Calculated properties

Task: estimate the hybrid DFT (HSE06) result for a Sn-for-Ga substitution neighboring a missing Ga atom (SnGa–VGa) in alpha-GaN (Q = +1, S = 3/2, point group ~Cs) (remark: the ground state is unsure).
Answer: total spin population on the Ga atoms -0.03 electrons, total spin population on the N atoms 3.03 electrons and total spin population on the Sn atoms 0.00 electrons